Calculations on amorphous indium zinc oxide (In:Zn = 2:1) with self-trapped holes forming a peroxide defect of charge +2 (VBM-site average) with HSE06 (relaxed in HSE06) (remark: a learned potential made the glass; not checked against measurements, and a related check on crystals missed) yield an effective correlation energy U of -0.94 eV.
Calculations on substitutional N at the O site in a-InGaZnO with In:Ga:Zn = 2:1:3 (oxygen site, original nearest neighbors: Ga 1.87 Å, Zn 1.97 Å, Zn 2.02 Å, Zn 2.20 Å) with HISS (remark: a learned potential made the glass; not checked against measurements, and a related check on crystals missed; a single hole may be bound too weakly; one site in one model) yield an effective correlation energy U of 0.07 eV.
Calculations on extra H atom at an interstitial site near the amorphous HfO$_2$/amorphous InGa$_3$Zn$_2$O$_8$ interface (on the a-HfO$_2$ side, 3.8 Å from interface 2, bonds: 1 O at charge +1, 3 Hf at charge -1) with HSE06 (remark: one site in one model; includes a wider rearrangement of the stack; this method missed its lab check) yield an effective Hubbard correlation energy U of the defect at charge 0 of -3.62 eV.
Calculations on extra O atom at an interstitial site near the amorphous HfO$_2$/amorphous InGaZn$_4$O$_7$ interface (amorphous HfO$_2$ layer, 1.2 Å away from interface 1, bonded to 2 oxygen when the charge is +2, and to 2 hafnium and 1 zinc when it is -2) with TASK (remark: one site in one model; the defect moves or rebonds away from this site; its depth differs with its charge; the same calculation in HSE06 missed its lab check) yield an effective Hubbard correlation energy U of the defect at charge +1 of -0.79 eV.
Calculations on an ordinary Si-Si bond near the interface between SiO$_2$ and Si(001) (model 2) (1.9 Å deep in the Si from interface 1, site with 2 O and 2 Si bonds) with HISS (remark: one site in one model; the same calculation in HSE06 missed its lab check) yield an effective Hubbard correlation energy U of the defect at charge +1 of -1.23 eV.
Calculations on a Si vacancy near the interface of SiO2 on Si0.75Ge0.25(001) strained to Si (8.9 Å into the Si0.75Ge0.25 from interface 2, at a site bonded to 1 Ge + 3 Si) with r2SCAN (remark: one site in one model; not converged with the cell's size; the same calculation in HSE06 missed its lab check) yield an effective Hubbard correlation energy U of the defect at charge +1 of 0.33 eV.
With HSE06, we obtain for interstitial C near the interface of SiO2 on 4H-SiC(1-100) (0.1 Å into the amorphous SiO2 from interface 1, bonded to 1 C + 1 O + 1 Si at charge +2, bonded to 1 C + 3 Si at charge -2) (remark: one site in one model; includes a wider rearrangement of the stack; this method missed its lab check) an effective Hubbard correlation energy U of the defect at charge +1 of -0.18 eV, an effective Hubbard correlation energy U of the defect at charge 0 of 2.05 eV and an effective Hubbard correlation energy U of the defect at charge -1 of 0.55 eV.
With HSE06 (relaxed in HSE06), we obtain for a substitutional nitrogen impurity (N_O) in amorphous InGaZnO$_4$ (parent site O, CN = 3: Ga (1.81 Å), Zn (2.00 Å), In (2.10 Å)) (remark: a learned potential made the glass; not checked against measurements, and a related check on crystals missed; one site in one model) an effective correlation energy U of -0.07 eV.
With TASK, we obtain for dangling bond on a silicon atom with two nitrogen and one oxygen nearest neighbors, in the vicinity of the Si$_2$N$_2$O/Si(001) interface (3.4 Å from interface 2 on the amorphous Si$_2$N$_2$O side) (remark: one site in one model; the same calculation in HSE06 missed its lab check) an effective Hubbard correlation energy U of the defect at charge 0 of -0.20 eV.
Calculations on substitutional N at the O site in a-InGaZnO with In:Ga:Zn = 3:1:2 (in place of an O atom that had three In nearest neighbors at 2.03, 2.05 and 2.08 Å) with DD-PBE0 (remark: a learned potential made the glass; not checked against measurements, and a related check on crystals missed; a single hole may be bound too weakly; one site in one model) yield an effective correlation energy U of 1.55 eV.
With HISS, we obtain for substitutional N at the O site in a-InGaZnO with In:Ga:Zn = 10:1:1 (oxygen site, original nearest neighbors: Ga 1.86 Å, In 2.18 Å, In 2.24 Å, In 2.28 Å) (remark: a learned potential made the glass; not checked against measurements, and a related check on crystals missed; a single hole may be bound too weakly; one site in one model) an effective correlation energy U of -0.58 eV.
Calculations on substitutional N at the O site in a-InGaZnO with In:Ga:Zn = 2:3:1 (at an O position whose bonds measured 1.84 and 1.87 Å to Ga and 2.07 Å to In before the defect was introduced) with HISS (remark: a learned potential made the glass; not checked against measurements, and a related check on crystals missed; a single hole may be bound too weakly; one site in one model) yield an effective correlation energy U of 0.76 eV.
Calculations on interstitial O$_2$ in a-InGaZnO with In:Ga:Zn = 1:2:1 (site: beside a void, form at q = 0: triplet O$_2$, metal bonds: none on the first O, Zn at 2.46 Å on the second O) with DD-PBE0 (remark: a learned potential made the glass; not checked against measurements, and a related check on crystals missed; one site in one model) yield an effective correlation energy U of -0.06 eV.
Calculations on N on O's site in amorphous In-Ga-Zn oxide (In:Ga:Zn = 5:1:3) (at an O site originally bonded to Ga at 1.92 Å, Zn at 2.14 Å, In at 2.26 Å, In at 2.28 Å) with r2SCAN (remark: a learned potential made the glass; not checked against measurements, and a related check on crystals missed; a single hole may be bound too weakly; one site in one model) yield an effective correlation energy U of -0.42 eV.
Calculations on amorphous indium gallium oxide (In:Ga = 1:1) with self-trapped holes forming a peroxide defect of charge +2 (within a few Å of a VBM O site, initial bond lengths: O–Ga 1.82 and 1.88 Å, O–In 2.26 Å) with HISS (remark: a learned potential made the glass; not checked against measurements, and a related check on crystals missed; a single hole may be bound too weakly; one site in one model) yield an effective correlation energy U of -0.57 eV.
Calculations on extra H atom at an interstitial site near the amorphous Hf$_{0.5}$Zr$_{0.5}$O$_2$/amorphous SiO$_2$ interface (amorphous Hf$_{0.5}$Zr$_{0.5}$O$_2$ layer, 4.5 Å away from interface 1, bonded to 1 oxygen when the charge is +2, and to 1 hafnium and 1 zirconium when it is -2) with TASK (remark: one site in one model; the H stays a proton, with its electrons on the stack's own atoms; its depth differs with its charge; the same calculation in HSE06 missed its lab check) yield an effective Hubbard correlation energy U of the defect at charge 0 of -2.90 eV and an effective Hubbard correlation energy U of the defect at charge -1 of 2.59 eV.
With HSE06 (relaxed in HSE06), we obtain for an interstitial O2 molecule in amorphous Ga2O3 (at a site beside a void where it rests at charge 0 as a triplet O2 molecule, with O bonded to no metal, and O bonded to no metal) (remark: a learned potential made the glass; not checked against measurements, and a related check on crystals missed; one site in one model) an effective correlation energy U of 0.32 eV.
Calculations on N on O's site in amorphous In-Ga oxide (In:Ga = 1:2) (at an O site originally bonded to Ga at 1.89 Å, Ga at 2.10 Å, In at 2.21 Å, In at 2.24 Å) with HISS (remark: a learned potential made the glass; not checked against measurements, and a related check on crystals missed; a single hole may be bound too weakly; one site in one model) yield an effective correlation energy U of -0.24 eV.
With HSE06, we obtain for near-interface V_N, Si$_3$N$_4$ on the polar faces of Al$_{0.25}$Ga$_{0.75}$N (N-face (000$\bar{1}$) Al$_{0.25}$Ga$_{0.75}$N/a-Si$_3$N$_4$ interface 2, site 1.8 Å into the Si$_3$N$_4$, bonded to 3 Si) (remark: one site in one model; the carrier is trapped on other atoms nearby; this method missed its lab check) an effective Hubbard correlation energy U of the defect at charge +1 of 1.32 eV and an effective Hubbard correlation energy U of the defect at charge 0 of -1.44 eV.
Calculations on V_O near the interface of an amorphous Al$_2$O$_3$ layer on bixbyite In$_2$O$_3$(001) (distance to interface 1 = 0.1 Å, in a-Al$_2$O$_3$, nearest neighbors 2 × Al, 2 × In) with HSE06 (remark: one site in one model; a nearby site is lower; a lower state of another sort isn't counted; includes a wider rearrangement of the stack; not converged with the cell's size; a lower structure may be missing; this method missed its lab check) yield an effective Hubbard correlation energy U of the defect at charge +1 of -0.32 eV.
Calculations on interstitial O$_2$ in a-InGaZnO with In:Ga:Zn = 4:1:1 (site: beside a void, form at q = 0: triplet O$_2$, metal bonds: none on the first O, In at 2.48 Å on the second O) with DD-PBE0 (remark: a learned potential made the glass; not checked against measurements, and a related check on crystals missed; one site in one model; includes a lasting rearrangement of the glass) yield an effective correlation energy U of 0.36 eV.
With HISS, we obtain for interstitial O in amorphous In-Ga-Zn oxide (In:Ga:Zn = 3:1:1) (at a site where it rests at charge 0 as a peroxide ion, with O bonded to In at 2.19 Å, In at 2.25 Å, and O bonded to Zn at 2.05 Å, In at 2.23 Å) (remark: a learned potential made the glass; not checked against measurements, and a related check on crystals missed; a single hole may be bound too weakly; one site in one model; includes a lasting rearrangement of the glass) an effective correlation energy U of -0.88 eV.
Calculations on N on O's site in amorphous In-Ga-Zn oxide (In:Ga:Zn = 2:1:2) (at an O site originally bonded to Zn at 1.93 Å, Zn at 1.93 Å, In at 2.16 Å, In at 2.22 Å) with DD-PBE0 (remark: a learned potential made the glass; not checked against measurements, and a related check on crystals missed; a single hole may be bound too weakly; one site in one model) yield an effective correlation energy U of -0.12 eV.
With HSE06, we obtain for interstitial oxygen in amorphous indium gallium zinc oxide (In:Ga:Zn = 1:3:2) (site hosting a peroxo group at net defect charge 0, with Ga–O (1.87 Å) and Zn–O (2.07 Å) bonds to one atom and two In–O bonds (2.19, 2.25 Å) to the other) (remark: a learned potential made the glass; not checked against measurements, and a related check on crystals missed; a single hole may be bound too weakly; one site in one model) an effective correlation energy U of -1.03 eV.
Calculations on N on O's site in amorphous In2O3 (at an O site originally bonded to In at 2.02 Å, In at 2.10 Å, In at 2.16 Å) with HSE06 (remark: a learned potential made the glass; not checked against measurements, and a related check on crystals missed; a single hole may be bound too weakly; one site in one model) yield an effective correlation energy U of 0.60 eV.
Calculations on N on O's site in amorphous In-Ga-Zn oxide (In:Ga:Zn = 3:2:1) (at an O site originally bonded to Ga at 1.85 Å, Ga at 1.97 Å, In at 2.25 Å, In at 2.63 Å) with DD-PBE0 (remark: a learned potential made the glass; not checked against measurements, and a related check on crystals missed; a single hole may be bound too weakly; one site in one model; includes a lasting rearrangement of the glass) yield an effective correlation energy U of 0.02 eV.
Calculations on a-In-Zn-O (In:Zn = 1:2) containing an O_i defect (at a site where it rests at charge 0 as a peroxide ion, with O bonded to Zn at 1.95 Å, Zn at 2.30 Å, In at 2.31 Å, and O bonded to Zn at 1.93 Å, Zn at 2.11 Å, Zn at 2.41 Å) with HISS (remark: a learned potential made the glass; not checked against measurements, and a related check on crystals missed; a single hole may be bound too weakly; one site in one model) yield an effective correlation energy U of -0.70 eV.
With DD-PBE0, we obtain for an interstitial O2 molecule in amorphous In-Ga-Zn oxide (In:Ga:Zn = 1:4:1) (at a site beside a void where it rests at charge 0 as a triplet O2 molecule, with O bonded to Zn at 2.37 Å, and O bonded to Zn at 2.50 Å) (remark: a learned potential made the glass; not checked against measurements, and a related check on crystals missed; one site in one model) an effective correlation energy U of 0.71 eV.
With r2SCAN, we obtain for substitutional N at the O site in a-InGaZnO with In:Ga:Zn = 1:1:4 (at an O site with original Zn–O bond lengths of 1.94, 1.99, 2.01 and 2.02 Å) (remark: a learned potential made the glass; not checked against measurements, and a related check on crystals missed; a single hole may be bound too weakly; one site in one model; may include the glass's own relaxation; includes a lasting rearrangement of the glass; in a larger cell the conduction band may take its electrons) an effective correlation energy U of 0.54 eV.
With HISS, we obtain for amorphous In-Zn-O (In:Zn = 5:1) containing one interstitial O$_2$ molecule (at a site beside a void where it rests at charge 0 as a triplet O2 molecule, with O bonded to In at 2.64 Å, and O bonded to In at 2.47 Å) (remark: a learned potential made the glass; not checked against measurements, and a related check on crystals missed; one site in one model; includes a lasting rearrangement of the glass) an effective correlation energy U of 0.87 eV.
With r2SCAN, we obtain for N on O's site in amorphous In-Ga-Zn oxide (In:Ga:Zn = 1:1:2) (at an O site originally bonded to Zn at 1.94 Å, Zn at 2.00 Å, In at 2.12 Å, Ga at 2.14 Å) (remark: a learned potential made the glass; not checked against measurements, and a related check on crystals missed; a single hole may be bound too weakly; one site in one model) an effective correlation energy U of 0.44 eV.
With HSE06, we obtain for oxygen vacancy near the a-SiO$_2$/a-InGaZnO$_4$ interface (model 2) (at a depth of 3.0 Å in amorphous SiO$_2$ from interface 2, 2-fold coordinated by Si) (remark: one site in one model; a nearby site is lower; a lower state of another sort isn't counted; this method missed its lab check) an effective Hubbard correlation energy U of the defect at charge +1 of -1.76 eV.